According to binary-encounter-Bethe (BEB) theory on G0W0 levels//ωB97X-D3(BJ), gaseous SnH2(C2H4) (name: (ethylene)dihydridotin) (remark: not checked against measurements) has a k_ion (Maxwellian electrons, kBT = 2 eV) of 8.9e-16 m³/s, a k_ion (Maxwellian electrons, kBT = 3 eV) of 5.2e-15 m³/s, a k_ion (Maxwellian electrons, kBT = 5 eV) of 2.5e-14 m³/s and a k_ion (Maxwellian electrons, kBT = 10 eV) of 1e-13 m³/s.